{"formula": "Se2S", "sg": "P1", "case": "-3.6% isotropic strain within the (001) plane", "xc": "r2SCAN+D3(BJ)", "total energy per atom referenced to zero strain [meV per atom]": 5.969, "average in-plane stress (σ_xx + σ_yy)/2 (tensile > 0) [GPa]": -0.922}
{"formula": "BaSi2", "sg": "P4_332", "case": "(001) biaxial strain, ε_∥ = +2.4%, ε_⊥ = 0", "xc": "PET-OMat-S (machine-learned potential)", "total energy per atom referenced to zero strain [meV per atom]": 9.763, "average in-plane stress (σ_xx + σ_yy)/2 (tensile > 0) [GPa]": 2.355}
{"formula": "SbGa3Se4Te2", "sg": "Cm", "case": "+1.6% axial strain in the [100] direction", "xc": "PBEsol", "total energy per atom referenced to zero strain [meV per atom]": 0.936, "uniaxial stress (tension positive) [GPa]": 0.714}
{"formula": "rhombohedral Sb2Te3", "sg": "R-3m", "case": "+2.25% shear strain between [1-100] and [0001]", "xc": "SCAN+rVV10", "total energy per atom referenced to zero strain [meV per atom]": 1.183, "shearing stress [GPa]": 0.480}
{"formula": "BaNiGa2", "sg": "Cmcm", "case": "under +1.12% shear between [001] and [010]", "xc": "PET-OMat-S (machine-learned potential)", "total energy per atom referenced to zero strain [meV per atom]": 0.212, "shearing stress [GPa]": 0.251}
{"formula": "YScN2", "sg": "C2", "case": "-1% isotropic strain within the (010) plane", "xc": "PBEsol", "total energy per atom referenced to zero strain [meV per atom]": 3.515, "average in-plane stress (σ_xx + σ_yy)/2 (tensile > 0) [GPa]": -4.312}
{"formula": "KPH", "sg": "P1", "case": "-3% uniaxial strain along [100]", "xc": "PET-OMat-S (machine-learned potential)", "remark": "doubtful: this method may have relaxed the cell to another structure than the given one", "total energy per atom referenced to zero strain [meV per atom]": 1.127, "uniaxial stress (tension positive) [GPa]": -0.399}
{"formula": "rock salt CdTe", "case": "+0.8% axial strain in the [001] direction", "xc": "CHGNet 0.3.0 (machine-learned potential)", "total energy per atom referenced to zero strain [meV per atom]": 0.087, "uniaxial stress (tension positive) [GPa]": 0.053}
{"formula": "anatase TiO2", "case": "under +2.25% shear between [001] and [110]", "xc": "Buckingham (force field)", "total energy per atom referenced to zero strain [meV per atom]": 0.453, "shearing stress [GPa]": 0.573}
{"formula": "CoPt7Ge4", "sg": "Pm", "case": "(001) biaxial strain, ε_∥ = +3%, ε_⊥ = 0", "xc": "PBEsol", "remark": "doubtful", "total energy per atom referenced to zero strain [meV per atom]": 31.42}
{"formula": "Ti4Mo3", "sg": "C2/m", "case": "+3% isotropic strain within the (100) plane", "xc": "PBEsol", "total energy per atom referenced to zero strain [meV per atom]": 16.44, "average in-plane stress (σ_xx + σ_yy)/2 (tensile > 0) [GPa]": 5.658}
{"formula": "Cd3In2Al", "sg": "Cmmm", "case": "-1.2% biaxial strain in the (001) plane", "xc": "PET-MAD-S 1.6 (machine-learned potential)", "total energy per atom referenced to zero strain [meV per atom]": 0.857, "average in-plane stress (σ_xx + σ_yy)/2 (tensile > 0) [GPa]": -0.502}
{"formula": "RuZn7", "sg": "Fm-3m", "case": "uniaxially strained by +2% along [001], zero transverse strain", "xc": "r²SCAN", "remark": "doubtful", "total energy per atom referenced to zero strain [meV per atom]": 2.918}
{"formula": "Cs2SiH6", "sg": "Fm-3m", "case": "+1% axial strain in the [001] direction", "xc": "PBEsol", "total energy per atom referenced to zero strain [meV per atom]": -0.013, "uniaxial stress (tension positive) [GPa]": 0.230}
{"formula": "Cd3Zn2Se3Te2", "sg": "Cm", "case": "-2.25% uniaxial strain along [100], other dimensions held", "xc": "r²SCAN", "total energy per atom referenced to zero strain [meV per atom]": 4.369, "uniaxial stress (tension positive) [GPa]": -2.002}
{"formula": "ordered Rb2Te0.5S0.5Se2", "sg": "Cm", "case": "+0.8% isotropic strain within the (100) plane", "xc": "PBEsol", "total energy per atom referenced to zero strain [meV per atom]": 0.332, "average in-plane stress (σ_xx + σ_yy)/2 (tensile > 0) [GPa]": 0.225}